Compound, Case, Method, Remark, Result
homogeneous gas-phase protolytic reaction between SnCl4 and HI producing SnCl3I and HCl, -, PW6B95-D3(BJ)//ωB97X-D3(BJ), -, enthalpy change of the reaction at 298 K -25.3 kJ mol⁻¹
gas-phase reaction CH3CH2OH + cyclo[OSiH2OSiH2OSiH2] → CH3CH2OSiH2OSiH2OSiH2OH, second reactant: a molecular model of a siloxane ring of three Si; surface modeled: silica, ωB97M-V//ωB97X-D3(BJ), not checked against measurements, enthalpy change of the reaction at 298 K -31.9 kJ mol⁻¹; molar Gibbs energy change on reaction at 100 °C and a pressure of 1 bar 22.1 kJ mol⁻¹; molar Gibbs energy change on reaction at 200 °C and a pressure of 1 bar 37.5 kJ mol⁻¹; molar Gibbs energy change on reaction at 300 °C and a pressure of 1 bar 52.7 kJ mol⁻¹; molar Gibbs energy change on reaction at 400 °C and a pressure of 1 bar 67.9 kJ mol⁻¹